Computed values

Ba5Sr4Mg2 [Pbam, no. 55]; DFT-r2SCAN; average volume per atom: 55.1 Å3/atom
Ba2Sr8Mg [P4/mmm]; DFT-r2SCAN; average volume per atom: 56.1 Å3/atom
CuPt2Se4 [Fd-3m]; DFT-r2SCAN; average volume per atom: 20.6 Å3/atom
YRhGa2 [Cmcm, no. 63]; DFT-r2SCAN; average volume per atom: 18.1 Å3/atom
Mn5Fe5Ga2 [C2/m]; DFT-r2SCAN; average volume per atom: 13.0 Å3/atom
GdAuO3 [Pbcm, no. 57]; DFT-r2SCAN; average volume per atom: 13.8 Å3/atom
Ag4InF7 [P-1, no. 2]; DFT-r2SCAN; average volume per atom: 14.4 Å3/atom
La2Y3Sn4 [P21/c, no. 14]; DFT-r2SCAN; average volume per atom: 30.1 Å3/atom
CaSnSe2 [R-3m, no. 166]; r2SCAN+rVV10; average volume per atom: 26.8 Å3/atom
Zr5Ga2Bi [I4/mcm, no. 140]; DFT-r2SCAN; average volume per atom: 21.3 Å3/atom
TaMo [Pm-3m]; DFT-r2SCAN; average volume per atom: 16.6 Å3/atom
TiCoIrGa [F-43m, no. 216]; DFT-r2SCAN; average volume per atom: 13.5 Å3/atom
RbCeAgS3 [Cmcm, no. 63]; r2SCAN+rVV10; average volume per atom: 25.9 Å3/atom
IrCuZn4 [Cmcm, no. 63]; DFT-r2SCAN; average volume per atom: 13.2 Å3/atom
SrIrGa2 [Cmcm, no. 63]; DFT-r2SCAN; average volume per atom: 21.4 Å3/atom
Pd4PtCu5 [P4/mmm]; DFT-r2SCAN; average volume per atom: 13.3 Å3/atom
SrCu5Zn7 [Imm2, no. 44]; DFT-r2SCAN; average volume per atom: 14.7 Å3/atom
Ca4MgF10 [I4/m, no. 87]; DFT-r2SCAN; average volume per atom: 12.7 Å3/atom
Zr2V4Ga3C3 [C2/c, no. 15]; DFT-r2SCAN; average volume per atom: 13.0 Å3/atom
SrLaMgIn [P4mm, no. 99]; DFT-r2SCAN; average volume per atom: 33.2 Å3/atom
HfCu2Zn5 [Immm, no. 71]; DFT-r2SCAN; average volume per atom: 14.3 Å3/atom
Ag2Ir2O7 [Fd-3m, no. 227]; DFT-r2SCAN; average volume per atom: 11.6 Å3/atom
Sc3Zr2NbN6 [C2/m]; DFT-r2SCAN; average volume per atom: 11.4 Å3/atom
La2CrSi2 [C2/m, no. 12]; DFT-r2SCAN; average volume per atom: 23.6 Å3/atom